DFT results

monoclinic ZrO2 (space group P21/c), interstitial N, charge 0, spin 1/2, about C1 symmetry, nucleus: Zr with 7 O at 2.05 to 2.35 Å and 1 N at 2.74 Å, 2.74 Å from the atom with the most spin by r2SCAN on HSE06 geometries (remark: this charge is never the stable one; the isotropic part lacks core polarization; in a test radical the isotropic part was over 25% off the all-electron value) => axial ⁹¹Zr hyperfine coupling b (A∥ = a + 2b) -0.63 MHz
ordered Hf0.5Zr0.5O2 (space group No. 7), Al_Hf, polar orthorhombic phase, Hf and Zr in alternate (001) planes, charge +1, spin 1, about C1 symmetry, nucleus: Zr with 7 O at 2.04 to 2.29 Å, 3.8 Å from the atom with the most spin by HSE06 (remark: a lower, rearranged state exists; the isotropic part lacks core polarization) => axial ⁹¹Zr hyperfine coupling b (A∥ = a + 2b) -0.20 MHz